1. Th₂Cu₂Sn (#127), spin-orbit: if heavy: Ziman's formula (on r²SCAN's electron-phonon coupling, with PBEsol's spin-orbit correction) rise of the phonon-limited resistivity with temperature at 300 K in r2SCAN, with any correction for spin-orbit coupling 0.343 % per K
2. NaCl-type SnP: Ziman's formula (on r²SCAN's electron-phonon coupling, with PBEsol's spin-orbit correction) rise of the phonon-limited resistivity with temperature at 300 K in r2SCAN, with any correction for spin-orbit coupling 0.373 % per K